OsH4⁻(g) → OsH3(g) + H⁻(g) by ωB97M-V//ωB97X-D3(BJ) (remark: not checked against measurements) => E_diss at 0 K 3.33 eV